borophosphosilicate glass with three B and two P to 14 Si (modelled as Si28B6P4O75), reaction B-O + CH3OH → B-OCH3 + H-O of one molecule with one B-O bond, at one 1.37 Å bond picked for a low transition state, with the attacked B bonded to 3 O, and the leaving O to 1 B and 1 Si at an angle of 125° to the bond
functional: PBE0-D3(BJ) on r2SCAN+rVV10 geometries
remark: not checked against measurements; the glass is a bond-switching model
energy of the molecular precursor state relative to the gas-phase molecule plus the empty glass: -0.59 eV

wurtzite GaN [P6_3mc], point defect Ru_Ga, charge -1, spin 2, about Cs symmetry, nucleus: Ga with 4 N at 1.95 Å, 5.22 Å from the atom with the most spin
functional: DD-PBE0 on HSE06 geometries
remark: the ground state is unsure; the isotropic part lacks core polarization
⁶⁹Ga isotropic hyperfine coupling: 5.55 MHz
dipolar hyperfine coupling T(⁶⁹Ga) (A∥ = A_iso + 2T): 0.40 MHz